{"compound": "tetragonal (P42/nmc) HfO2 with Be on 3.12% of the cation sites and compensating vacancies on 1.56% of the O sites", "system": "clamped to the polar phase's (111) plane at -2% biaxial strain, in its own lowest orientation, one quasi-random Hf31BeO63 cell", "method": "r²SCAN+rVV10", "remark": "the tetragonal cell is distorted, and is tetragonal only on average", "mean Bader charge of Be [e]": 1.77, "mean Bader charge of Hf [e]": 2.73, "mean Bader charge of O [e]": -1.37}